First-principles data

kagome iron monogermanide, -1.2% uniaxial strain along [1-100] by r²SCAN → density of states within about 0.2 eV of the Fermi level 0.526 states/eV per atom, spin polarisation near the Fermi level 2.22 %, largest spin moment on one atom 2.375 μB, energy relative to the unstrained cell 1.411 meV/atom, uniaxial stress, positive in tension -2.647 GPa [experiment: unstrained FeGe (hexagonal, P6/mmm): ordered moment 1.67 μB (for Fe, 4.2 K)]